First-principles data

At the rev-vdW-DF2 level, SiH2Cl2 adsorbed on a Co/Si-terminated CoSi(100) slab already carrying 1.3 iPr-amd per nm² (1.56 nm² cell, iPr-amd: N,N'-diisopropylacetamidinate) (remark: it may split as it lands) shows a shortest bond from adsorbate Si to surface Co of 2.18 Å, a shortest bond from adsorbate H to surface Co of 1.53 Å, a shortest bond from adsorbate Cl to surface Co of 2.35 Å, a longest Cl-Si bond length within the adsorbate of 2.29 Å and a longest Si-H bond length within the adsorbate of 1.86 Å.

According to rev-vdW-DF2, SiH2I2 adsorbed on Si-terminated C54-TiSi2(111) precovered with 8.8 Br per nm² (1.36 nm² cell) (remark: the surface itself rearranges; the layer rearranges into a lower form than its reference; the layer has a lower arrangement that the search missed; the search may have missed a lower arrangement of the layer; may include a further rebuilding of the surface; the layer is metastable) has a longest I-Si bond length within the adsorbate of 2.46 Å and a Si-H bond length within the adsorbate of 1.49 Å.

At the r²SCAN+rVV10 level, the ligand transfer Cl* + Hacnac → acnac* + HCl (acnac = 4-iminopent-2-en-2-olate), which hands acnac to a top Mg atom (originally bonded to 5 Cl) on (10-14) MgCl2 (in-plane supercell area: 1.56 nm2) (remark: the product has a lower form) shows a zero-point correction to the reaction energy (from the separated reactants to the separated products) of -0.12 eV.

At the r2SCAN level, an O atom (bonded to 2 In and 1 Ga; 3.97 Å from the defect) at an O vacancy (charge +2; the missing O was bonded to 4 In; nearest metals In at 2.2 Å, In at 2.3 Å, In at 2.3 Å, In at 2.5 Å and In at 3.6 Å) in amorphous oxide of In and Ga in the atomic ratio 2:1 (remark: such values missed their lab check; a learned potential made the glass) shows a quadrupole coupling C_Q of ¹⁷O of 4.59 MHz and a field-gradient asymmetry η of 0.09.

At the PBE0-D3(BJ) on r²SCAN+rVV10 geometries level, the reaction Si-H + NH3 → Si-NH2 + H2 of one molecule with one Si-H bond in hydrogenated amorphous silicon, with 10% H (modelled as H12Si108) (at one 1.5 Å bond picked as typical, with the attacked Si bonded to H at 1.50, Si at 2.35, Si at 2.36 and Si at 2.36 Å, and the leaving H to 1 Si) (remark: the same calculation in r2SCAN+rVV10 missed its lab check on reaction energies; a learned potential made the glass; some cells of the glass have a lower form) shows a reaction energy (from the free gas and the empty glass, with the by-product removed to the gas, negative if favourable) of 0.00 eV.

According to r2SCAN, monoclinic HfO2, space group P21/c, with Ba on 6.25% and Nb on 12.5% of cation sites (zero external stress, random alloy modelled by one Hf26Nb4Ba2O64 SQS) (remark: not checked against measurements) has a mean optical permittivity of 4.74.

According to HSE06 on r²SCAN geometries, the 36 Ga atoms in amorphous oxide of Ga and Zn in the atomic ratio 1:1 (quenched, defect-free, sample ID 4) (remark: such values missed their lab check; a learned potential made the glass) has a mean size of the quadrupole coupling C_Q of ⁷¹Ga (over all) of 16.5 MHz, a mean size of the quadrupole coupling C_Q of ⁷¹Ga (over the 28 bonded to 4 O) of 16.9 MHz and a mean size of the quadrupole coupling C_Q of ⁷¹Ga (over the 8 bonded to 5 O) of 15.0 MHz.

According to ωB97M-V/SMD//B3LYP-D4, the aqueous-phase Si-H cleavage reaction between HF and the SiH(SiH3)2-H cluster representing silicon (4 added explicit waters, c(etchant) = 1 mol/L, along the associative path) (remark: this method missed its lab check) has a Gibbs energy of the reactant complex relative to the separated reactants (25 °C) of 31.1 kJ/mol, a Gibbs energy of the intermediate relative to the separated reactants (adduct, 25 °C) of 76.2 kJ/mol, a Gibbs energy of the second transition state relative to the separated reactants (Si-H breaks and 2 H transfers, 25 °C) of 87.4 kJ/mol and a Gibbs energy of the product complex relative to the separated reactants (25 °C) of -29.2 kJ/mol.

At the r²SCAN+rVV10 level, a Mg atom (in C5H5Mg; bonded to 3 C, and to 2 N of the surface) of the adsorbed product of the step N-H* + MgCp2 → N-Mg(C5H5)* + CpH on AlN (10-10) face with all top aluminum sites singly occupied by NH2 and all top nitrogen sites singly occupied by hydrogen (1.08 nm⁻² coverage) (remark: the product may have lower forms) shows a shortest bond length Mg-C of 2.30 Å, a longest bond length Mg-C of 2.53 Å, a shortest bond length Mg-N (to the surface) of 2.05 Å, a longest bond length Mg-N (to the surface) of 2.14 Å and a height above the adsorbate-free surface's top heavy atom of 0.3 Å.

At the r2SCAN level, an In atom (bonded to 6 O at 2.09 to 2.36 Å) in amorphous oxide of In and Zn in the atomic ratio 1:2 (quenched, defect-free, sample ID 5) (remark: such values missed their lab check, which had only other elements; a learned potential made the glass; the sign means little, as η is near 1) shows a quadrupole coupling C_Q of ¹¹⁵In of 234 MHz and a field-gradient asymmetry η of 0.94.

According to HISS, the V_N–C_N pair in beta-Si3N4 in P63/m (first N site 3-coordinate by Si, mean 1.73 Å, second N site 3-coordinate by Si, mean 1.74 Å, spin-only moments 1 μB (charge +1) and 0 μB (charge 0), charge +1 in a higher-lying local minimum) (remark: one charge is never the lowest (negative U); such values missed their lab check) has a relaxation energy (charge +1, from the geometry of charge 0) of 1.11 eV and a relaxation energy (charge 0, from the geometry of charge +1) of 1.34 eV.

At the r2SCAN level, a free-standing [001] nanowire (d = 1.06 nm) of TiSi in Pnma (Ti15Si15 per period, 30 atoms in total) (remark: magnetic here, unlike the bulk, perhaps spuriously; another spin state competes) shows a density of states at the Fermi level of 0.517 states/(eV atom).